DFT (PBEsol) run on Au3In3Sn2, (110)-oriented slab, about 10 Å thick ({110} on the underlying tetragonal axes), with Ag for the outermost In finished: work function φ = 4.40 eV
DFT (PBEsol) run on LaRu2GeP (I4mm), (100) surface, 8.3 Å film finished: work function φ = 4.12 eV
DFT (PBEsol) run on Ga3Al2N2P3 (I-4m2), (100) surface, 5.4 Å film finished: work function φ = 4.80 eV
r²SCAN+rVV10 run on tetragonal ZrPt7Si2(100) surface (I4/mmm), 6.0 Å film finished: work function φ = 5.14 eV
DFT (PBEsol) run on hexagonal AuCu5(10-10) surface (P-62m), 11.7 Å film finished: work function φ = 4.50 eV
DFT (r2SCAN) run on Mo2C (P-31m), (10-10) surface, 13.5 Å film finished: work function φ = 4.39 eV; vs measured: Mo2C (phase not stated): work function 4.74 eV
N12-SX run on Na2LiCoH6, (110)-oriented slab, about 7 Å thick, with Cl for the outermost H (remark: doubtful: this k-mesh is coarse for a metal) finished: work function φ = 3.76 eV
DFT (r2SCAN) run on cubic PdCuAl2(110) surface (Fm-3m), 12.7 Å film finished: work function φ = 4.79 eV
DFT (PBEsol) run on L10 VRh(110) surface, 3.8 Å film finished: work function φ = 4.58 eV
r²SCAN+D3(BJ)+SOC run on rhombohedral Hf2NbMoC4(11-20) surface (R3m), 6.4 Å film finished: work function φ = 3.65 eV
SCAN+rVV10 run on orthorhombic BaRu2O6(100) surface (Pbam), 9.0 Å film finished: work function φ = 4.91 eV
DFT (PBEsol) run on rhombohedral NiTe (nickel monotelluride) (R3m), (11-20) slab, 5.2 Å film finished: work function φ = 4.56 eV
HISS run on orthorhombic IrCo5Al6(010) surface (Cmmm), 12.1 Å film finished: work function φ = 4.73 eV
DFT (PBEsol) run on hexagonal TaSnSe2(11-20) surface (P63/mmc), 8.5 Å film finished: work function φ = 4.29 eV
vdW-DF2 run on In2S3 (diindium trisulfide), Br-for-S substitution (site 3 of 3) in a sheet, 1 in 12 (remark: doubtful) finished: work function φ = 4.76 eV
hybrid DFT (HSE06) run on tetragonal LaCuNiGe2(100) surface (P4/nmm), 6.3 Å film finished: work function φ = 3.86 eV
hybrid DFT (HSE06) run on BaCu2Al (R-3m), (10-10) surface, 7.4 Å film finished: work function φ = 3.38 eV
DFT (PBEsol) run on hexagonal TaNiSi(10-10) surface (P-62m), 21.2 Å film finished: work function φ = 4.02 eV
hybrid DFT (HSE06) run on tetragonal Sc2TaNbGe2(001) surface (P-4m2), 7.4 Å film finished: work function φ = 2.39 eV
DFT (PBEsol) run on Rh5Ni4 (I4/mmm), (001) surface, 7.3 Å film finished: work function φ = 5.19 eV
HISS run on tetragonal Sr6Sb3O2(101) surface (I4/mmm), 9.7 Å film finished: work function φ = 3.37 eV
DFT (PBEsol) run on orthorhombic CaIr2B2(010) surface (Fddd), 4.6 Å film finished: work function φ = 4.38 eV
DFT (r2SCAN) run on TiRhAs, (110) film, about 8 Å thick (on the ordered crystal's own axes), with Bi for the outermost As finished: work function φ = 4.09 eV
DFT (PBEsol) run on tetragonal CaLaZn(100) surface (I4mm), 3.6 Å film finished: work function φ = 2.94 eV
DFT (r2SCAN) run on tetragonal V4Mo5(110) surface (I4/mmm), 12.9 Å film finished: work function φ = 4.64 eV
DFT (r2SCAN) run on tetragonal YNbAsO(100) surface (P4/nmm), 9.8 Å film finished: work function φ = 3.75 eV
DFT (r2SCAN) run on EuVO4 (europium(III) vanadate), (001)-oriented slab, about 11 Å thick, with Se for the outermost O (remark: doubtful: the cell isn't fully relaxed) finished: work function φ = 4.94 eV
hybrid DFT (HSE06) run on WRhPtNi (I-4m2), (100) surface, 3.8 Å film finished: work function φ = 5.16 eV
DFT-LDA run on NiCu3 (Pmmn), (001) surface, 12.9 Å film finished: work function φ = 5.17 eV
hybrid DFT (HSE06) run on La3Pt3P2, (001)-oriented slab, about 8 Å thick (on the ordered crystal's own axes) finished: work function φ = 3.72 eV
HISS+SOC run on tetragonal Ta3Cr(110) surface (P4/mmm), 6.7 Å film finished: work function φ = 4.89 eV
rev-vdW-DF2 run on PtAg, (110)-oriented slab, about 8 Å thick ({100} on the underlying cubic axes), with Au for the outermost Ag finished: work function φ = 5.67 eV